Q: What does HSE06 give for Al₂PSb in R3m (at the lattice parameters of Al₂PAs)?
A: The calculated band gap is 0.72 eV.

Task: estimate the PBEsol result for KLaCd₂O₄ in P4/mmm.
Answer: calculated band gap 0.00 eV

Task: estimate the r2SCAN result for zincblende indium monoantimonide in F4̄3m (remark: doubtful: the gap is so narrow that the bands may be crossed or inverted).
Answer: calculated band gap 0.02 eV
In the lab, it shows a band gap of 0.18 eV (sphalerite, at Γ).

Q: What does PBE give for RuCo₃ in R3̄m?
A: The calculated band gap is 0.00 eV.